[LAK] C14 MoBe2 (space group P63/mmc), r2SCAN structure: resistivity–mean free path product for transport along a, constant-λ approximation = 19.3 ×10⁻¹⁶ Ω m², resistivity–mean free path product for transport along c, constant-λ approximation = 12.0 ×10⁻¹⁶ Ω m², ρλ product (constant mean free path, from the direction-averaged conductivity) = 16.0 ×10⁻¹⁶ Ω m²
[PBEsol] MnP-type MoAs, r2SCAN-optimized geometry with lattice parameters b < a < c: resistivity–mean free path product for transport along a, constant-λ approximation = 14.5 ×10⁻¹⁶ Ω m², ρ₀λ product along b (constant mean free path approximation) = 16.8 ×10⁻¹⁶ Ω m², resistivity–mean free path product for transport along c, constant-λ approximation = 26.1 ×10⁻¹⁶ Ω m², ρλ product (constant mean free path, from the direction-averaged conductivity) = 18.0 ×10⁻¹⁶ Ω m²
[PBEsol] LaMgRh (space group Pnma), r2SCAN structure, axes b < a < c: resistivity–mean free path product for transport along a, constant-λ approximation = 29.3 ×10⁻¹⁶ Ω m², ρ₀λ product along b (constant mean free path approximation) = 19.4 ×10⁻¹⁶ Ω m², resistivity–mean free path product for transport along c, constant-λ approximation = 42.6 ×10⁻¹⁶ Ω m², ρλ product (constant mean free path, from the direction-averaged conductivity) = 27.4 ×10⁻¹⁶ Ω m²
[TASK] tetragonal LuNi₂Si₂ (space group I4/mmm, no. 139) (remark: not checked against measurements): resistivity–mean free path product for transport along a, constant-λ approximation = 11.5 ×10⁻¹⁶ Ω m², resistivity–mean free path product for transport along c, constant-λ approximation = 7.46 ×10⁻¹⁶ Ω m², (ρ₀λ)_avg, average over transport directions, constant mean free path = 9.74 ×10⁻¹⁶ Ω m²
[RPBE] rock salt ZrN (remark: not checked against measurements; the phonons aren't converged): product of bulk resistivity and electron mean free path, ρ₀λ, for constant mean free path = 6.78 ×10⁻¹⁶ Ω m²
[PBEsol] BaIr2B2 (space group I4/mmm), r2SCAN structure: resistivity–mean free path product for transport along a, constant-λ approximation = 22.6 ×10⁻¹⁶ Ω m², resistivity–mean free path product for transport along c, constant-λ approximation = 39.1 ×10⁻¹⁶ Ω m², ρλ product (constant mean free path, from the direction-averaged conductivity) = 26.3 ×10⁻¹⁶ Ω m²
[r2SCAN] MgAl2Si2 (space group P-3m1), r2SCAN structure: resistivity–mean free path product for transport along a, constant-λ approximation = 71.4 ×10⁻¹⁶ Ω m², resistivity–mean free path product for transport along c, constant-λ approximation = 61.0 ×10⁻¹⁶ Ω m², ρλ product (constant mean free path, from the direction-averaged conductivity) = 67.6 ×10⁻¹⁶ Ω m²
[TASK] Au3Cd (space group Pm-3m) (remark: not checked against measurements): product of bulk resistivity and electron mean free path, ρ₀λ, for constant mean free path = 8.67 ×10⁻¹⁶ Ω m²